crystal & space group & case & theory & remark & result \\
\hline
ordered Ta0.625Nb0.375 & P4/mmm, no. 123 & (110) slab, 11.6 Å slab & r2SCAN meta-GGA & - & density of states within about 0.2 eV of the Fermi energy 1.327 states/eV per atom \\
PdAl3 & Pnma & (100) surface, 10.1 Å film & r2SCAN meta-GGA & doubtful: the cells may differ in a second way, such as a distortion that only some of them made, so their differences needn't come from the stated change & workfunction 4.45 eV \\
MgPt6Sn & P4/mmm & neutral Sn vacancy, 32-atom cell, from the pure elements & DFT (PBEsol) & - & defect formation enthalpy ΔHf 2.97 eV \\
Ti2Co3Ni & R-3m, no. 166 & Zr_Ti defect, 1 in every 8 substituted & HSEsol & - & spin polarisation near the Fermi level -19.79 %; M_tot per cell 9.719 μ_B; maximum spin magnetic moment on a single atom 1.906 μ_B \\
LaGa & C2/c, no. 15 & Sn_Ga defect, 1 in every 14 substituted & DFT (PBEsol) & - & substitution energy -0.48 eV \\
Ba2Sr2SnS5 & Cm, no. 8 & - & r2SCAN meta-GGA & - & mean interatomic distance between strontium and its 6 nearest neighbouring atoms 3.051 Å; mean interatomic distance between barium and its 6 nearest neighbouring atoms 3.148 Å \\
Au5Cu & P-62m, no. 189 & (10-10) slab, 4.2 Å slab & HSE06 hybrid DFT & doubtful: it includes the strain energy of another functional's geometry & surface energy σ 1.08 J/m² \\
ordered GeS0.5Se0.25Te0.25 & R3m, no. 160 & (11-20) slab, 7.8 Å slab & HSE06 hybrid DFT & - & computed bandgap energy 1.54 eV \\
D019 WCo3 & - & Nb_W defect, 1 in every 6 substituted & BLYP & - & density of states within about 0.4 eV of the Fermi energy 0.850 states/eV per atom; spin polarisation near the Fermi level -5.87 %; M_tot per cell 5.537 μ_B; maximum spin magnetic moment on a single atom 0.385 μ_B \\
ScSbSe3 & P21/m, no. 11 & isolated sheet, 1 monolayer & GLLB-SC & - & computed bandgap energy 1.47 eV \\
Sc2IrCo & Fm-3m, no. 225 & - & PBEsol+DMFT & - & max. long-lived d moment (PM state) 0.383 μ_B; largest unscreened (instantaneous) d-shell local moment 1.461 μ_B \\
Mg6AgAl & I4/mmm, no. 139 & (100) slab, 8.9 Å slab & HSE06 hybrid DFT & - & workfunction 3.76 eV \\
ordered Hf0.5Ti0.5Ni4 & P4/m, no. 83 & - & r2SCAN meta-GGA & - & incompressibility 203 GPa \\
6R-tantalum diselenide & - & P_Se defect (site 4 of 4), dopant: P, 25% & rVV10 & - & density of states within about 0.4 eV of the Fermi energy 0.441 states/eV per atom \\
ordered Hf0.75Ti0.25As & P3m1, no. 156 & (11-20) slab, 5.6 Å slab & HSE06 hybrid DFT & - & workfunction 4.05 eV \\
MoNi9Ga2 & P4/mmm, no. 123 & v_Ga (q = 0) defect, 48-atom simulation cell, with respect to the elemental phases & r2SCAN meta-GGA & - & defect formation enthalpy ΔHf 3.03 eV \\